Simulation summary

Te-substituted HfO2 with the tetragonal P42/nmc structure and an Te cation fraction of 6.25%, unstressed, disorder represented by a single Hf30Te2O64 quasirandom cell / r2SCAN+rVV10 (remark: the tetragonal cell is distorted, and is tetragonal only on average) / effective coordination number of Te 4.1 / mean bond length of Te 2.032 Å / effective coordination number of Hf 6.5 / mean bond length of Hf 2.130 Å / effective coordination number of O 3.2 / mean bond length of O 2.128 Å
Al5Ni2Zr in I4/mmm, J ⟂ [010] within the (100) surface plane, single crystal, Fuchs-Sondheimer-type diffuse surfaces with p = 0 / r2SCAN + a Boltzmann size-effect model (remark: not checked against measurements; its bulk resistivity comes from a calculation that missed its lab check) / thin-film resistivity at 295 K (5 nm thick) 67.0 μΩ cm / thin-film resistivity at 295 K (10 nm thick) 47.8 μΩ cm / thin-film resistivity at 295 K (20 nm thick) 37.2 μΩ cm
Mg and Zr co-doped wurtzite AlN (16.7% and 16.7% of cation sites, respectively), (0001)-oriented film at -2% biaxial strain, single Al32Mg8Zr8N48 special quasirandom structure / r2SCAN+rVV10 / mean Born effective charge of Al (perpendicular to c) 2.61 e / mean Born effective charge of Al (along c) 2.72 e / mean Born effective charge of Mg (perpendicular to c) 1.85 e / mean Born effective charge of Mg (along c) 2.00 e / mean Born effective charge of Zr (perpendicular to c) 3.89 e / mean Born effective charge of Zr (along c) 4.11 e
CsCl-type RuAl(110) under a thin melt-quenched SiO2 layer, layer of 39 atoms per nm², mean of 2 samples, 101 Å² surface cell / DFT-r2SCAN (remark: not checked against measurements; a learned potential made the layer) / fraction of reflected electrons that keep their in-plane wavevector 0.47 / fraction of electrons reflected into another band 0.44
originally pristine wurtzite-type ZnO(10-10) surface carrying 17.9 H adatoms per nm², cell area 1.34 nm² / rev-vdW-DF2//r2SCAN+rVV10 (remark: a rebuilt layer, which a real surface needn't reach) / shift of the vacuum level from the unmodified surface (against the potential deep in the slab) -0.12 eV
aqueous species Al(H2O)6³⁺, octahedral coordination, spin singlet / ωB97M-V/SMD//B3LYP-D4 with no outer waters / intrinsic atomic orbital charge on Al 1.60 e / mean intrinsic atomic orbital charge per water ligand 0.23 e / intrinsic atomic orbital charge on the most positive H 0.462 e
MgO in Fm-3m, interstitial As, charge +3, no free-carrier scattering / PBEsol (partly with r2SCAN force constants) + T-matrix and Boltzmann transport (remark: the same calculation in r2SCAN missed its lab check on dopants that give free carriers; the defect's scattering is probably a little low) / lattice thermal conductivity at 300 K (1e17 defects/cm³) 54.2 W/(m K) / lattice thermal conductivity at 300 K (1e18 defects/cm³) 53.6 W/(m K) / lattice thermal conductivity at 300 K (1e19 defects/cm³) 48.5 W/(m K) / lattice thermal conductivity at 300 K (1e20 defects/cm³) 28.7 W/(m K) / lattice thermal conductivity at 300 K (1e21 defects/cm³) 10.4 W/(m K)
one molecule of H2 on a suspended single-layer h-BN nanosheet with a V_6 pore (one hexagon removed) whose 6 edge atoms are each decorated with one H, at the physisorption minimum / r2SCAN+rVV10 / shortest distance from the molecule's H to the sheet's B 3.34 Å / H-H bond length in the molecule 0.744 Å / largest displacement of an atom of the sheet 0.31 Å / net spin moment 0.00 μB